First-principles data

crystal  space group  case  experiment  method  result
berlinite (aluminum orthophosphate)  P3221, #154  ε_[11-20] = -3%, uniaxial  unstrained AlPO4 (phase not stated): optical gap 8.1 eV  HSE06@PBE  calculated band gap 7.67 eV
tetragonal Ca2ZrTiO6  P4mm, #99  -  -  rigid-ion Morse (force field)  bulk modulus 154 GPa